Computed values

formula & symmetry & case & method & remark & energy of substitution [eV] \\
\hline
Ba2NbTiO6 & P4/mmm, No. 123 & Sb_{Ti}, 1 in 4 & DFT-PBEsol & - & 6.36 \\
K2O & P-3 & N substituting for O (6-fold site), 1 in 9 & MACE-MPA-0+D3(BJ) (machine-learned potential) & - & 5.13 \\
InBNSb & R3m & S substituting for N, 1 in 7 & DFT-PBEsol & - & 0.18 \\
IrPdGe & P4/nmm, No. 129 & Co_{Pd}, 1 in 8 & DFT-PBEsol & - & 0.97 \\
ZrTi3O8 & C222, No. 21 & Nb_{Ti} (site 1 of 2), 1 in 9 & DFT-PBE & doubtful & 1.29 \\
Mg2GeSiN4 & P2_1, No. 4 & Fe_{Si}, 1 in 4 & r2SCAN+rVV10 & doubtful: it includes the strain energy of another functional's geometry & 4.89 \\
alpha-silicon nitride & - & Ce_{Si} (site 2 of 2), 1 in 12 & DFT (LDA) & - & 2.76 \\
Mg2TiSiO6 & R3, No. 146 & Bi_{Ti}, 1 in 4 & PET-OMat-S (machine-learned potential) & - & 7.58 \\
PbNbO3 & Pm-3m & Ga substituting for Pb, 1 in 8 & SevenNet-l3i5 (machine-learned potential) & - & -0.01 \\
layered hexagonal aluminum nitride & P6_3/mmc, No. 194 & O_{N}, 1 in 24 & DFT-PBE & doubtful: it includes the strain energy of another functional's geometry & 0.19 \\
GaAlNAs & P3m1, No. 156 & C_{N}, 1 in 9 & PBE+D3(BJ) & doubtful: it includes the strain energy of another functional's geometry & 1.13 \\
CaCo2As2 & I4/mmm & Ni substituting for Co, 1 in 10 & DFT-PBEsol & - & 0.00 \\
HfTiIr2Si4 & Pm, No. 6 & Pd_{Ir} (site 1 of 2), 1 in 8 & PET-OMat-S (machine-learned potential) & - & -0.10 \\
TaNbAl6 & C2/m, No. 12 & Ga_{Al} (next to 8 Al, 2 Nb and 2 Ta), 1 in 18 & PET-OMAD-S (machine-learned potential) & - & 0.01 \\
face-centered cubic cobalt & - & Ag_{Co}, 1 in 27 & PET-OMat-S (machine-learned potential) & - & 1.36 \\
InScZnO4 & R3m, No. 160 & Al_{In}, 1 in 4 & r2SCAN+D3(BJ)-ATM & - & -2.25 \\
BiSb5Se3Te6 & P1 & Cd substituting for Sb (site 5 of 5), 1 in 10 & rVV10 & - & 0.04 \\
SnGeSiN4 & Cc, No. 9 & Nb_{Sn}, 1 in 4 & DFT-PBE & doubtful: it includes the strain energy of another functional's geometry & -1.78 \\
Al5BN6 & R3, No. 146 & Ge_{B}, 1 in 4 & PBE+D3 & doubtful: it includes the strain energy of another functional's geometry & 3.15 \\
Cd2SeTe & P3m1, No. 156 & Sb_{Se}, 1 in 9 & DFT (LDA) & - & 1.76 \\
HfZrTiN3 & P3m1 & Na substituting for Zr, 1 in 4 & PET-OMat-S (machine-learned potential) & - & 2.12 \\
GST124 & R3m, No. 160 & Pb_{Sb} (site 2 of 2), 1 in 8 & rev-vdW-DF2 & - & -0.39 \\
CaZn2As2 & P-3m1, No. 164 & Mg_{Zn}, 1 in 12 & DFT (r2SCAN) & - & -0.82 \\
cubic aluminum arsenide & - & Te_{As}, 1 in 16 & PET-OMat-S (machine-learned potential) & - & 0.53 \\
Li3Al2 & R-3m, No. 166 & Fe_{Al}, under +1% of biaxial strain in the (0001) plane ({111} on the underlying cubic axes), 1 in 14 & DFT-PBE & doubtful: it includes the strain energy of another functional's geometry & 1.38 \\
Bi2SO5 & Aem2 & Sn substituting for Bi (8-fold site), 1 in 8 & PBE+D3(BJ) & - & 0.69 \\
chalcopyrite AgGaS2 & I-42d & Mg substituting for Ag, 1 in 8 & DFT-PBE & doubtful: it includes the strain energy of another functional's geometry & -0.90 \\
SiSeS & Pban, No. 50 & Br_{Se}, 1 in 16 & r2SCAN+D3(BJ) & doubtful: it includes the strain energy of another functional's geometry & 0.84 \\
MoSi2-type Hf2Cu & I4/mmm & Pt substituting for Cu, under -0.8% of biaxial strain in the (001) plane, 1 in 9 & DFT (r2SCAN) & - & -2.00 \\
Ga4P2AsSb & P3m1, No. 156 & Si_{Sb}, 1 in 4 & MACE-MPA-0+D3(BJ) (machine-learned potential) & - & 0.10 \\
Ge2Si & C2/m & Ga substituting for Ge (next to 3 Ge and 1 Si), under +0.5% of biaxial strain in the (001) plane ({311} on the underlying cubic axes), 1 in 24 & PET-MAD-S 1.6 (machine-learned potential) & - & -0.13 \\
HfTiS2Se2 & - & P_{S} in a sheet, 1 in 12 & MACE-MPA-0 (machine-learned potential) & - & 1.93 \\